Calculated properties

[DFT (PBEsol)] BeAl2SiN4 (I-42m): min. optical phonon freq. at Γ (imag. as negative) = 367.6 1/cm, relative permittivity εr (electronic contribution, averaged over directions) = 4.629, average κL at 300 K = 110.5 W m-1 K-1, lattice thermal conductivity κ⊥ (normal to c) at 300 K = 105.8 W m-1 K-1, κl,avg (300 K, no isotope scattering) = 111.8 W m-1 K-1, directionally averaged long-wavelength refractive index = 2.151
[vdW-DF-cx] monoclinic platinum aluminum fluoride (PtAlF6) (C2/m): min. optical phonon freq. at Γ (imag. as negative) = 70.75 1/cm
[hybrid DFT (HSE06)] cubic potassium tantalum sulfide (K3TaS4) (I-43m): min. optical phonon freq. at Γ (imag. as negative) = 44.85 1/cm
[SevenNet-l3i5+D3(BJ) (machine-learned potential)] CsNaHgO2 (I4mm): min. optical phonon freq. at Γ (imag. as negative) = -106.9 1/cm
[DFT (PBEsol)] monoclinic RbAgI2O6 (Pm): min. optical phonon freq. at Γ (imag. as negative) = -48.85 1/cm, relative permittivity εr (electronic contribution, averaged over directions) = 4.314, directionally averaged long-wavelength refractive index = 2.077
[DFT (PBEsol)] Cd3Hg2Zn2S7 (R3m): min. optical phonon freq. at Γ (imag. as negative) = 18.44 1/cm, average κL at 300 K = 1.855 W m-1 K-1, lattice thermal conductivity κ⊥ (normal to c) at 300 K = 2.107 W m-1 K-1, κph ∥ c at 300 K = 1.350 W m-1 K-1, κl,avg (300 K, no isotope scattering) = 1.881 W m-1 K-1
[DFT (r2SCAN)] rhombohedral copper aluminum hafnium oxide (CuAlHf2O6) (R3), pressure: 8 GPa: min. optical phonon freq. at Γ (imag. as negative) = 93.35 1/cm
[PET-OMat-S (machine-learned potential)] trigonal Ta-Ti-Mo compound TaTiMo4 (P-3m1): min. optical phonon freq. at Γ (imag. as negative) = 146.5 1/cm
[DFT (LDA)] FeNi2Ge (Fm-3m): min. optical phonon freq. at Γ (imag. as negative) = 162.0 1/cm
[DFT (PBEsol)] Ba4Pb2BiAsSb2 (Pm), on the lattice of Ba4Hg2BiAsSb2: min. optical phonon freq. at Γ (imag. as negative) = 20.47 1/cm
[DFT (PBEsol)] tetragonal copper indium aluminum sulfide (Cu2InAlS4) (I-42m), -3% strain applied along the [001] axis: min. optical phonon freq. at Γ (imag. as negative) = 67.48 1/cm
[DFT (r2SCAN)] monoclinic PZT 50/50 (Cm), -3% biaxial strain parallel to (010): min. optical phonon freq. at Γ (imag. as negative) = 24.87 1/cm
[DFT (r2SCAN)] trigonal ordered HgS0.5Te0.5 (P3m1): min. optical phonon freq. at Γ (imag. as negative) = 13.74 1/cm
[PET-OMat-S (machine-learned potential)] orthorhombic barium palladium phosphide (Ba2Pd3P) (Pmm2): min. optical phonon freq. at Γ (imag. as negative) = 53.41 1/cm
[DFT (r2SCAN)] Sc2B (R-3m), on the lattice of Y2B: min. optical phonon freq. at Γ (imag. as negative) = 184.7 1/cm
[DFT (PBEsol)] perovskite YRuO3, +1.6% biaxial strain parallel to (010): min. optical phonon freq. at Γ (imag. as negative) = 87.90 1/cm